Simulation summary

compound, system, theory, remark, result
unsupported 6-cation-layer slab model of the rutile (P42/mnm) GeO₂ (100) surface, "double-sided adsorption, 3 HF per side per (2×2) cell of 51 Å²", r2SCAN+rVV10, not checked against measurements; sensitive to the arrangement of H, mean bond length of F bound to 1 cation (at the face with the lower vacuum level) 1.78 Å; mean Bader charge of F bound to 1 cation (at the face with the lower vacuum level) -0.74 e; mean M–(μ_2-O) bond distance on the face with the lower vacuum energy level 1.79 Å; Bader charge averaged over O sites bound to 2 cations on the face of lower vacuum level -1.17 e; mean M–(μ_3-O) bond distance on the face with the lower vacuum energy level 1.89 Å; Bader charge averaged over O sites bound to 3 cations on the face of lower vacuum level -1.29 e
isolated slab with 6 metal-atom layers built from bulk non-polar Pbcn ZrO₂ in the (100) orientation, "both surfaces with 1 × (2 F in place of one O) per 29 Å² cell each, indexed to a 5.0 Å × 5.6 Å × 5.2 Å cell", r2SCAN+rVV10, not checked against measurements; the Pbcn crystal isn't quite a minimum, average bond length d_avg of F at the surface (cation coordination number 1) 1.94 Å; ⟨q_Bader⟩ for surface F coordinated by 1 cation -0.72 e; ⟨M–F⟩ bond length of 2-coordinated surface F atoms 2.13 Å; ⟨q_Bader⟩ of surface F_2c -0.75 e; ⟨M–O⟩ bond length of 2-coordinated surface O atoms 1.97 Å; ⟨q_Bader⟩ of surface O_2c -1.18 e